Calculated properties

We ran mBEEF on tetragonal Ba2Ag4CuGe3 in P-4m2, no. 115 ((001) biaxial strain, ε = +1.5%) (remark: doubtful) and found that its electronic density of states near the Fermi level (within about 0.2 eV) is 0.400 states/eV per atom. We ran HSE06 on CsCd4Bi3 in P4/mmm (+2.4% uniaxial strain along [110]) and found that its electronic density of states near the Fermi level (within about 0.2 eV) is 0.069 states/eV per atom. We ran WC on CrB-type NbB in Cmcm (+2.25% biaxial strain in the (001) plane) and found that its electronic density of states near the Fermi level (within about 0.2 eV) is 0.265 states/eV per atom, its ⟨v_F⟩ is 5.603 10⁵ m/s, its strain energy per atom is 20.46 meV per atom and its direction-averaged in-plane stress σ_ip (positive for tension) is 12.09 GPa. When ZnGa2GeO6 in P-6m2 is calculated with r2SCAN+D3(BJ), the electronic density of states near the Fermi level (within about 0.2 eV) is 0.064 states/eV per atom. When tetragonal LaNiCuSi2 in P4/nmm, no. 129 is calculated with LDA, the electronic density of states near the Fermi level (within about 0.2 eV) is 0.397 states/eV per atom. When trigonal Mg2TaS3 in P-3m1, no. 164 is calculated with LDA, the electronic density of states near the Fermi level (within about 0.2 eV) is 0.255 states/eV per atom. We ran WC on hexagonal LaCdIn in P63mc, no. 186 and found that its electronic density of states near the Fermi level (within about 0.2 eV) is 0.178 states/eV per atom. We ran PBEsol on ThCr2Si2-type BaRh2As2 in I4/mmm, no. 139 (+1% [001] uniaxial strain) and found that its electronic density of states near the Fermi level (within about 0.2 eV) is 0.625 states/eV per atom, its strain energy per atom is 0.347 meV per atom and its σ (uniaxial, tension positive) is 0.683 GPa. When orthorhombic KCaNb2O6 in Cmmm, no. 65 is calculated with optB86b-vdW, the electronic density of states near the Fermi level (within about 0.2 eV) is 0.180 states/eV per atom. When Sc4Sb2PSe in P4/mmm is calculated with MS-PBEl, the electronic density of states near the Fermi level (within about 0.2 eV) is 0.265 states/eV per atom. We ran HSE06 on orthorhombic MoPt2 in Immm, no. 71 ((010) biaxial strain, ε = +2%) and found that its electronic density of states near the Fermi level (within about 0.2 eV) is 0.483 states/eV per atom, its ⟨v_F⟩ is 6.219 10⁵ m/s, its strain energy per atom is 14.51 meV per atom and its direction-averaged in-plane stress σ_ip (positive for tension) is 7.539 GPa. When tetragonal Ag7Pd2 in I4/mmm, no. 139 (lattice fixed to that of Ag7Cu2) is calculated with PBEsol (remark: doubtful), the electronic density of states near the Fermi level (within about 0.2 eV) is 0.318 states/eV per atom. We ran TM on monoclinic Ca2Fe2Pb2C in C2/m, no. 12 and found that its electronic density of states near the Fermi level (within about 0.2 eV) is 0.547 states/eV per atom. We ran optB88-vdW on Sb2AsTe2 in C2/m and found that its electronic density of states near the Fermi level (within about 0.2 eV) is 0.199 states/eV per atom. When cubic TiFeNiGa in F-43m, no. 216 is calculated with PBEsol (remark: not the ground state), the electronic density of states near the Fermi level (within about 0.2 eV) is 0.700 states/eV per atom, the ⟨v_F⟩ is 2.572 10⁵ m/s, the spin polarisation in the vicinity of the Fermi level is 18.80 %, the Hill-averaged shear modulus G_H is 66.12 GPa, the E_Hill is 177.6 GPa and the second-order elastic constant C11 is 227.4 GPa. When monoclinic Zr2I4BrCl in Pm, no. 6 (at a pressure of 3 GPa) is calculated with LDA, the electronic density of states near the Fermi level (within about 0.2 eV) is 0.439 states/eV per atom. When tetragonal HfTa4C4P in I4/mmm, no. 139 is calculated with r2SCAN, the electronic density of states near the Fermi level (within about 0.2 eV) is 0.324 states/eV per atom. We ran HSE06 on tetragonal GePbC in I-4m2, no. 119 and found that its electronic density of states near the Fermi level (within about 0.2 eV) is 0.317 states/eV per atom. When Pd7Sn3 in C2/m (+2% biaxial strain in the (001) plane) is calculated with HSE06, the electronic density of states near the Fermi level (within about 0.2 eV) is 0.318 states/eV per atom, the strain energy per atom is 7.665 meV per atom and the direction-averaged in-plane stress σ_ip (positive for tension) is 3.247 GPa. We ran PBEsol on rhombohedral CuInSn2O6 in R3, no. 146 (remark: doubtful: the average over energy may be far from the value at the Fermi level itself, and can even change the other way) and found that its electronic density of states near the Fermi level (within about 0.2 eV) is 0.706 states/eV per atom. We ran r2SCAN on hexagonal CdScAu in P-62m, no. 189 and found that its electronic density of states near the Fermi level (within about 0.2 eV) is 0.697 states/eV per atom. When orthorhombic Sr2Cu3O5 in Immm, no. 71 (sheared by +0.75% between the [010] and [001] axes) is calculated with PBEsol, the electronic density of states near the Fermi level (within about 0.2 eV) is 0.498 states/eV per atom, the strain energy per atom is 0.153 meV per atom and the τ_shear is 0.524 GPa. We ran MS0 on Ag5Al2 in I4/mmm and found that its electronic density of states near the Fermi level (within about 0.2 eV) is 0.233 states/eV per atom. We ran r2SCAN on CdGa2 in I4/mmm (remark: doubtful) and found that its electronic density of states near the Fermi level (within about 0.2 eV) is 0.395 states/eV per atom and its ⟨v_F⟩ is 12.22 10⁵ m/s.